Simulation summary

Task: estimate the HISS result for H interstitial in an amorphous In-Ga mixed oxide (In:Ga = 1:5 by moles of metal) (E_F at CBM, ½H2 as reference state, 180-atom structure no. 2) (remark: a learned potential made the glass; the activation energy is too high, to judge by measurements).
Answer: formation plus migration energy for long-range diffusion, from the lowest-energy site, charge state +1 1.14 eV

Task: estimate the HSE06 on r2SCAN geometries result for an O atom (bonded to 3 In; 3.89 Å from the defect) at interstitial H (charge +1; as a hydroxyl; nearest metals In at 2.6 Å, In at 2.7 Å, In at 3.1 Å, In at 3.3 Å and In at 3.4 Å) in amorphous In2O3 (remark: such values missed their lab check; a learned potential made the glass; includes a lasting rearrangement of the glass).
Answer: ¹⁷O C_Q 5.80 MHz

Q: What does optB86b-vdW give for a bilayer of GaSe-type GaInTe2 (Te-In-Ga-Te from the bottom) on GaSe-type GaInTe2 (Te-Ga-In-Te from the bottom) in AbbA BaaB stacking (anion positions in capital letters, lowest atomic plane first) (remark: not checked against measurements)?
A: The E_v vs. top-surface vacuum level is -5.124 eV and the conduction band minimum relative to the top vacuum level is -4.261 eV.

Q: What does LAK on r2SCAN geometries give for an O atom (bonded to 2 Ga and 1 Zn; to 2 Ga and 2 Zn without the defect; 3.25 Å from the defect) at an O vacancy (charge +2; the missing O was bonded to 1 Ga and 2 Zn; nearest metals Zn at 1.9 Å, Ga at 2.2 Å, Zn at 2.6 Å, Ga at 3.2 Å and Ga at 3.9 Å) in amorphous oxide of Ga and Zn in the atomic ratio 1:2 (remark: such values missed their lab check; a learned potential made the glass; includes a lasting rearrangement of the glass)?
A: The ¹⁷O C_Q is 5.24 MHz.